First-principles data

Formula; Symmetry; System; Method; Result
GeSb₂Se₄; -; isolated sheet, -2% uniaxial strain in its plane, at right angles to a shortest lattice vector; rev-vdW-DF2; "E(ε) − E(0) 2.196 meV per atom; uniaxial stress as force per unit width (positive for tension) -1.775 N/m"
AgCuAu2Sn2; Immm; +0.75% uniaxial strain along [001]; PET-OMat-S (machine-learned potential); "E(ε) − E(0) 0.217 meV per atom; σ (uniaxial, tension positive) 0.460 GPa"
In₈Te₃Se₃S₂; P3m1; +1.2% uniaxial strain along [1-100]; optB88-vdW; "E(ε) − E(0) 0.713 meV per atom; σ (uniaxial, tension positive) 0.553 GPa"
wurtzite CdSe; -; +0.8% biaxial strain in the (11-20) plane; PBE+D3(BJ); "E(ε) − E(0) 0.758 meV per atom; mean in-plane stress (negative in compression) 0.531 GPa"
ZnS; P63mc; +0.8% biaxial strain in the (11-20) plane; DFT (PBEsol); "E(ε) − E(0) 0.879 meV per atom; mean in-plane stress (negative in compression) 1.083 GPa"
Al₂PAs; P-4m2; +2.4% biaxial strain in the (001) plane; PET-MAD-S 1.6 (machine-learned potential); "E(ε) − E(0) 8.722 meV per atom; mean in-plane stress (negative in compression) 2.599 GPa"
TiSi₂O₆; C222; +1.5% biaxial strain in the (001) plane, other dimensions held; rigid-ion Morse (force field); "E(ε) − E(0) 5.251 meV per atom; mean in-plane stress (negative in compression) 3.526 GPa"
CaMoS₂Cl; I-4m2; +3% uniaxial strain along [100], other dimensions held; PET-OMAD-S (machine-learned potential); "E(ε) − E(0) 5.426 meV per atom; σ (uniaxial, tension positive) 2.493 GPa"
TaNb3Se8; P2/m; +1% biaxial strain in the (100) plane; SevenNet-l3i5 (machine-learned potential); "E(ε) − E(0) 1.699 meV per atom; mean in-plane stress (negative in compression) 1.188 GPa"
Sr₃HfTiO₇; I4mm; -2.4% biaxial strain in the (001) plane; SevenNet-l3i5+D3(BJ) (machine-learned potential); "E(ε) − E(0) 16.05 meV per atom; mean in-plane stress (negative in compression) -8.096 GPa"
In₅Ga₃Se₈; P3m1; +1.2% shear strain between [0001] and [1-100]; rev-vdW-DF2; "E(ε) − E(0) 0.119 meV per atom; shear stress component 0.113 GPa"
Ge2Sb2Te5; Cm; +3% uniaxial strain along [001]; MACE-MPA-0 (machine-learned potential); "E(ε) − E(0) 3.329 meV per atom; σ (uniaxial, tension positive) 1.035 GPa"
Cd₄SeTe₃; P3m1; -1% biaxial strain in the (0001) plane; DFT (PBE); "E(ε) − E(0) 1.714 meV per atom; mean in-plane stress (negative in compression) -0.680 GPa"
gamma-CuBr; F-43m; +3% biaxial strain in the (001) plane; DFT (PBEsol); "E(ε) − E(0) 4.105 meV per atom; mean in-plane stress (negative in compression) 1.022 GPa"
Mn₂GeMoO₇; Cm; -3% biaxial strain in the (001) plane, other dimensions held; PET-OMat-S (machine-learned potential); "E(ε) − E(0) 19.08 meV per atom; mean in-plane stress (negative in compression) -7.859 GPa"
HfVN2; Pmmm; -1.5% biaxial strain in the (001) plane; SevenNet-0 (machine-learned potential); "E(ε) − E(0) 8.391 meV per atom; mean in-plane stress (negative in compression) -8.953 GPa"